Compound & Symmetry & System & Theory & Remark & Result \\
\hline
Zr$_2$Sn$_3$S$_5$Se$_5$ & #8 & 2D sheet, 1 layer & PET-OMat-S (machine-learned potential) & doubtful: it includes the strain energy of another functional's geometry & ΔH$_f$ -0.75 eV per atom \\
L10 NiPt & - & Zn replacing Pt (Zn$_\text{Pt}$), 1 in 16 & PBEsol+DMFT & - & largest lasting magnetic moment of any d shell in the paramagnetic regime 0.303 μB; largest instantaneous d-shell moment m$_{inst}$ 1.062 μB \\
Hf$_3$TiCr$_2$Ir$_2$ & #107 & - & PBEsol & - & magnetic moment per atom 0.17 μB per atom \\
ordered Ta$_{0.5}$Nb$_{0.5}$Mo$_3$ & #123 & - & PBEsol & - & electronic density of states near the Fermi level (within about 0.4 eV) 0.522 states/eV per atom \\
MnVSe$_3$ & #6 & neutral Mn monovacancy (v$_\text{Mn}$), 30-atom cell & r2SCAN & - & highest spin magnetic moment among all atomic sites 3.815 μB \\
Ti2CSi & P63/mmc & neutral C interstitial, 32-atom cell, from the pure elements & r2SCAN & - & formation enthalpy 0.62 eV \\
Mg$_2$ZnCd$_2$HgTe$_6$ & #8 & - & PET-OMat-S+D3(BJ) (machine-learned potential) & - & G$_{Hill}$ 12.81 GPa; polycrystalline Young's modulus (Hill) 34.71 GPa; maximum zone-centre phonon frequency ω$_{max}$ of the modelled cell 263.7 1/cm; mixing enthalpy with respect to Cm Mg$_3$Cd$_2$HgTe$_6$ and Cm Zn$_3$Cd$_2$HgTe$_6$ 3.451 meV atom⁻¹; ν$_{VRH}$ 0.355; longitudinal sound velocity v$_l$ (polycrystalline) 3.229 km/s \\
LaSnO & - & (100)-oriented film, about 10 Å thick (on the ordered crystal's own axes) & rev-vdW-DF2 & - & calculated band gap 0.00 eV \\
L12 Mn$_3$Sb(111) & #221 & 6.5 Å film & HSE06 & - & magnetic moment per atom 3.07 μB per atom \\
Au$_2$Ag$_8$Zn(110) & #12 & 7.8 Å film & HSE06 & - & calculated band gap 0.00 eV \\
HfTaSi$_2$C$_4$(11-20) & #156 & 8.1 Å film & HSE06 & - & calculated band gap 0.00 eV \\
Hf2RuSi2 & P4/mbm & (100) surface, 9.4 Å film & r2SCAN & - & E$_{vac}$ − E$_F$ 4.15 eV \\
Au$_2$In(101) & #140 & 13.6 Å film & PET-OMat-S (machine-learned potential) & - & surface energy 0.57 J/m² \\
PdAg$_2$(001) & #139 & 5.9 Å film & HSE06 & - & E$_{vac}$ − E$_F$ 4.12 eV \\
kesterite CZTSe & #82 & Co replacing Cu (Co$_\text{Cu}$) (site 1 of 2), 1 in 8 & r2SCAN & - & a-axis length 5.720 Å; c lattice constant 11.38 Å; avg. dopant–NN distance (4 neighbors) 2.409 Å; change in average atomic volume 0.731 % \\
Ba2UCuO6 & I4/m & (100) surface, 11.4 Å film & PBEsol & - & valence band maximum below the vacuum level 4.49 eV \\